trigonal Au4InAgSn6 [P3m1] was studied in PET-OMat-S (machine-learned potential), where its bulk modulus equals 58 GPa. Within DFT (PBE), monoclinic InGaSnO5 [P2/m] (-3% biaxial strain parallel to (001)) is found to have a strain energy of 18.93 meV atom⁻¹ and an average in-plane stress (tensile positive) of -7.405 GPa. trigonal FeCo4Ni [P3m1] (+1% biaxial strain parallel to (0001)) was studied in DFT (PBEsol), where its cell length a equals 2.490 Å, its lattice parameter c equals 12.00 Å, its mass per unit volume equals 9.032 g/cc, its average nearest-neighbor distance ⟨dNN⟩ equals 2.443 Å, its shortest Co nearest-neighbour distance equals 2.428 Å and its largest Co–ligand distance in the first coordination shell equals 2.516 Å. Within HSE06@PBE, ZrCl4 [P2/c] (+1.5% shear strain between [010] and [001]) is found to have a calculated bandgap of 5.17 eV. trigonal Cu2FeSSe2 [P3m1] (uniaxial strain ∥ [11-20]: +1%) was studied in DFT (PBEsol), where its density of electronic states g(E) within roughly 0.4 eV on either side of the Fermi level equals 0.505 states/eV per atom, its spin polarization P close to the Fermi level equals -12.90 %, its maximum site-projected spin moment equals 2.576 μB, its strain energy equals 0.384 meV atom⁻¹ and its longitudinal stress in uniaxial tension (+) or compression (−) equals 0.706 GPa. Within DFT (PBEsol), rhombohedral In2Ga2P3As [R3m] is found to have a ΔHf of -0.24 eV atom⁻¹. tetragonal GaAl2P3 [I-4m2] (with the lattice vectors of GaAl2As3) was studied in PET-MAD-S 1.6 (machine-learned potential), where its arithmetic mean of the Voigt and Reuss shear moduli equals 43.31 GPa, its Young's modulus (Voigt–Reuss–Hill average) equals 101.2 GPa, its C11 equals 114.3 GPa, its C12 equals 8.64 GPa, its C13 equals 29.78 GPa and its C33 equals 93.48 GPa. rhombohedral Hf2Nb3N5 [R-3m] (at 5 GPa) was studied in DFT (PBEsol), where its calculated bandgap equals 0.00 eV. Within PBE+D4, a sheet of Bi2Te3 is found to have a calculated direct gap Eg,dir of 1.270 eV. Within DFT (PBE), Sr2PdO3 [Immm] (+3.6% biaxial strain in the (001) plane, other dimensions held) (remark: without LO-TO splitting) is found to have an ω_max(Γ) of 506 cm-1. Within WC, monoclinic Al2TaNbO8 [Cm] (+0.75% biaxial strain parallel to (001)) is found to have a strain energy of 1.621 meV atom⁻¹ and an average in-plane stress (tensile positive) of 2.824 GPa. hexagonal cadmium telluride was studied in DFT (PBE), where its lowest zone-center optical phonon frequency (negative if imaginary) equals 23.77 cm-1. trigonal CdZn2S3 [P3m1] was studied in PBE+D3(BJ), where its calculated bandgap equals 1.40 eV. Cu2InGaO4 [P-3m1] was studied in DFT (PBE) (remark: doubtful), where its hole effective mass (harmonic mean over directions) equals 3.128 mₑ. luzonite Ga0.75Al0.25As (at 2 GPa) was studied in DFT (PBEsol), where its V/N equals 22.1 Å³/atom. Within DFT (PBEsol), rhombohedral AgLi7O4 [R-3m] (remark: doubtful: it includes the strain energy of another functional's geometry) is found to have a ΔHf of -1.42 eV atom⁻¹. Within DFT (LDA), a 2D slab of Bi3SbSeSTe4 (remark: doubtful) is found to have an ionization potential of 5.46 eV. Within MACE-MPA-0 (machine-learned potential), rhombohedral ordered CdS0.2Se0.8 [R3m] is found to have an arithmetic mean of the Voigt and Reuss shear moduli of 12.83 GPa, a Young's modulus (Voigt–Reuss–Hill average) of 34.82 GPa, a C11 of 62.32 GPa, a C12 of 31.61 GPa, a C13 of 27.53 GPa and a C33 of 67.76 GPa. cubic thorium hexaboride [Pm-3m] (-1.6% biaxial strain parallel to (001)) was studied in DFT (PBEsol), where its lowest zone-center optical phonon frequency (negative if imaginary) equals 189.8 cm-1. TaWMoP3 [P-6] was studied in PET-OMAD-S (machine-learned potential), where its V/N equals 14.6 Å³/atom. Within WC+SOC, AgIn [P-6m2] (+1.5% biaxial strain in the (0001) plane) is found to have a density of electronic states g(E) within roughly 0.2 eV on either side of the Fermi level of 0.298 states/eV per atom and an average Fermi velocity of 11.24 10⁵ m/s. Within DFT (PBE), rhombohedral ScYTi2O6 [R32] (at 4.5 GPa) is found to have a net magnetic moment μ of 0.19 Bohr magnetons per atom. hexagonal AgAl [P6_3/mmc] was studied in DFT (LDA), where its density of electronic states g(E) within roughly 0.2 eV on either side of the Fermi level equals 0.298 states/eV per atom and its average Fermi velocity equals 9.114 10⁵ m/s. Within AM05, Cd4SSe2Te [Cm] (-3% uniaxial strain along [010], other dimensions held) is found to have a CBM effective mass of 0.07 mₑ.